Calculated properties

Within PET-OMAD-S (machine-learned potential), La2Ru2SiGe (Imma) is found to have a transverse wave speed cT in a polycrystalline solid of 2.120 km s⁻¹ and a Debye temperature (elastic) of 255.2 K.
K4PdPtS4 (Cm) was studied in GGA-PBEsol, where its transverse wave speed cT in a polycrystalline solid equals 1.944 km s⁻¹ and its Debye temperature (elastic) equals 223.7 K.
Within HSE, ordered InP0.75Sb0.25 (Pmm2) is found to have a transverse wave speed cT in a polycrystalline solid of 2.514 km s⁻¹ and a Debye temperature (elastic) of 275.3 K.
Within GGA-PBEsol, Ni4PdPt3 (I4/mmm) is found to have a transverse wave speed cT in a polycrystalline solid of 2.581 km s⁻¹ and a Debye temperature (elastic) of 367.9 K.
Within PET-OMat-S (machine-learned potential), Pd6FeCoAg4 (I4/mmm) (remark: not the ground state) is found to have a transverse wave speed cT in a polycrystalline solid of 2.054 km s⁻¹ and a Debye temperature (elastic) of 275.6 K.
Mg2PtAuGa (C2/c) was studied in PET-OMat-S (machine-learned potential), where its transverse wave speed cT in a polycrystalline solid equals 1.903 km s⁻¹ and its Debye temperature (elastic) equals 239.8 K.
Within GGA-PBEsol, Hf2GeSiO8 (Cmm2) is found to have a transverse wave speed cT in a polycrystalline solid of 4.035 km s⁻¹ and a Debye temperature (elastic) of 611.8 K.
SrH2PbO2Cl2 (Cm) was studied in HSE03, where its transverse wave speed cT in a polycrystalline solid equals 1.560 km s⁻¹ and its Debye temperature (elastic) equals 197.4 K.
Pd5PtSn2 (I4/mmm) was studied in SevenNet-0 (machine-learned potential), where its transverse wave speed cT in a polycrystalline solid equals 1.730 km s⁻¹ and its Debye temperature (elastic) equals 228.3 K.
CsKPdI2Cl2 (P2/m) was studied in GGA-PBEsol, where its transverse wave speed cT in a polycrystalline solid equals 1.247 km s⁻¹ and its Debye temperature (elastic) equals 125.2 K.
Within GGA-PBEsol, MgMoTeO6 (P312) (remark: doubtful) is found to have a transverse wave speed cT in a polycrystalline solid of 2.810 km s⁻¹ and a Debye temperature (elastic) of 412.0 K.
Within GGA-PBEsol, Hf2PbSiO8 (Cmm2) is found to have a transverse wave speed cT in a polycrystalline solid of 3.381 km s⁻¹ and a Debye temperature (elastic) of 496.6 K.